| Compound | Symmetry | Case | Method | Remark | Result |
|---|---|---|---|---|---|
| NbTiHf2Si8 | C222 | neutral V_Si center (next to 2 Hf, 9 Si and 3 Ti), 36-site supercell | rev-vdW-DF2 | - | density of states within about 0.4 eV of the Fermi level 0.376 states/eV per atom |
| NbW3S6Te2 | P3m1 | I substituting for S (site 2 of 6), 1 in 18 | rVV10 | - | density of states within about 0.4 eV of the Fermi level 0.245 states/eV per atom |
| AgMo7 | P4/mmm | - | mBEEF | - | density of states within about 0.4 eV of the Fermi level 0.802 states/eV per atom |
| Pd5PtLa2 | Pbam | - | SOGGA | - | density of states within about 0.4 eV of the Fermi level 0.431 states/eV per atom |
| Mo2Ti2NbS10 | Cm | - | r2SCAN+D3(BJ) | - | density of states within about 0.4 eV of the Fermi level 0.469 states/eV per atom |
| rock-salt TaC | Fm-3m | Cd_Ta center, 1 in every 27 substituted | r2SCAN+SOC | - | density of states within about 0.4 eV of the Fermi level 0.271 states/eV per atom |
| Ag2SnBiTe4 | P2/m | neutral Sn vacancy, 32-atom cell | r²SCAN | - | density of states within about 0.4 eV of the Fermi level 0.395 states/eV per atom |
| NiAsS | P213 | - | rVV10 | - | density of states within about 0.4 eV of the Fermi level 0.507 states/eV per atom |
| SnZr4PN2 | P-6m2 | - | HSE | - | density of states within about 0.4 eV of the Fermi level 0.318 states/eV per atom |
| Co3Hf2Sc2 | R-3m | Zr_Sc center, 1 in every 8 substituted | GGA-PBEsol | - | density of states within about 0.4 eV of the Fermi level 0.707 states/eV per atom |
| ZrVSe4 | P21 | neutral Zr interstitial, 24-atom cell | r²SCAN | - | density of states within about 0.4 eV of the Fermi level 0.278 states/eV per atom; spin polarisation near the Fermi level 46.77 %; net spin moment of the cell 6.001 μB; largest spin moment on one atom 1.876 μB |
| TiMoCN | P3 | - | HSE | - | density of states within about 0.4 eV of the Fermi level 0.283 states/eV per atom |
| SnPt5P | P4/mmm | neutral V_Sn center, 28-site supercell | GGA-PBEsol | - | density of states within about 0.4 eV of the Fermi level 0.276 states/eV per atom |
| L12 Ru3Nb | - | Zn_Nb center, 1 in every 8 substituted | r²SCAN | - | density of states within about 0.4 eV of the Fermi level 1.071 states/eV per atom |
| WP2 | C2/m | - | r2SCAN+SOC | - | density of states within about 0.4 eV of the Fermi level 0.299 states/eV per atom |
| Ti2Se3 | P-31c | neutral V_Ti center (site 1 of 3), 40-site supercell | GGA-PBEsol | - | density of states within about 0.4 eV of the Fermi level 0.569 states/eV per atom |
| Rh7Ta | Fm-3m | neutral O_i center, 32-site supercell | GGA-PBEsol | - | density of states within about 0.4 eV of the Fermi level 0.972 states/eV per atom |
| Co3Ga4 | R-3m | Fe substituting for Co (11-fold site), 1 in 12 | r²SCAN | doubtful: the cells may be in different spin or electronic states, so their differences needn't come from the stated change | density of states within about 0.4 eV of the Fermi level 0.622 states/eV per atom |
| Nb2MoSi2 | P4/mbm | - | r2SCAN+SOC | - | density of states within about 0.4 eV of the Fermi level 0.582 states/eV per atom |
| CsCuF3 | I4/mcm | neutral F vacancy (6-fold site), 30-atom cell | GGA-PBEsol | - | density of states within about 0.4 eV of the Fermi level 0.257 states/eV per atom |
| NiAuIn4 | P4/mmm | neutral Au vacancy, 24-atom cell | r²SCAN | - | density of states within about 0.4 eV of the Fermi level 0.419 states/eV per atom |
| Pd12NbSc3 | P4/mmm | neutral Sc_Pd center (site 1 of 5), 32-site supercell | v2-sregTM | - | density of states within about 0.4 eV of the Fermi level 0.390 states/eV per atom |
| Y3GeTe2 | Immm | - | GGA-PBEsol | - | density of states within about 0.4 eV of the Fermi level 0.327 states/eV per atom |
| ordered Ta0.5Nb0.5WCo4 | P3m1 | neutral V_Co center (site 1 of 4), 36-site supercell | GGA-PBEsol | - | density of states within about 0.4 eV of the Fermi level 1.453 states/eV per atom; spin polarisation near the Fermi level -4.89 %; net spin moment of the cell 3.509 μB; largest spin moment on one atom 0.744 μB |
| TiPt6Sn | P4/mmm | neutral Ti-on-Sn antisite, 32-atom cell | optPBE-vdW | - | density of states within about 0.4 eV of the Fermi level 0.529 states/eV per atom |
| Sr5InGa5 | P-6m2 | neutral Sr vacancy (14-fold site), 33-atom cell | GGA-PBEsol | - | density of states within about 0.4 eV of the Fermi level 0.607 states/eV per atom |
| SnZn4Ag3Sr2 | C222 | Ga_Zn center (site 1 of 3), 1 in every 12 substituted | HSE | - | density of states within about 0.4 eV of the Fermi level 0.382 states/eV per atom |
| Cr4MoHf | F-43m | Na_Hf center, 1 in every 4 substituted | r2SCAN+SOC | - | density of states within about 0.4 eV of the Fermi level 0.738 states/eV per atom |
| tetragonal V2MnO4 | I41/amd | Cr_Mn center, 1 in every 4 substituted | GGA-PBEsol | not the ground state | density of states within about 0.4 eV of the Fermi level 0.679 states/eV per atom; spin polarisation near the Fermi level 63.16 %; net spin moment of the cell 33.39 μB; largest spin moment on one atom 3.962 μB |
| Pt2LaMg2 | I4/mmm | - | DFT-LDA | - | density of states within about 0.4 eV of the Fermi level 0.473 states/eV per atom |
| Ir2Ta | Pnma | - | OFR2 | - | density of states within about 0.4 eV of the Fermi level 0.551 states/eV per atom |
| HfCo2Si2 | I4/mmm | Ca_Hf center, 1 in every 5 substituted | r2SCAN+rVV10+SOC | - | density of states within about 0.4 eV of the Fermi level 0.460 states/eV per atom |